DFT results

BCl3 adsorbed on bare Ni(111), coverage 1.20 per nm², intact
functional: vdW-DF2
remark: at best metastable, as a reacted form is lower in r2SCAN+rVV10
shortest bond from adsorbate B to surface Ni: 2.06 Å

BO on Ni-terminated delta-Ni2Si(100) (axes b < a < c)
functional: rev-vdW-DF2
shortest bond from adsorbate B to surface Ni: 1.89 Å
shortest bond from adsorbate B to surface Si: 2.53 Å
shortest bond from adsorbate O to surface Ni: 2.01 Å
B-O bond length within the adsorbate: 1.26 Å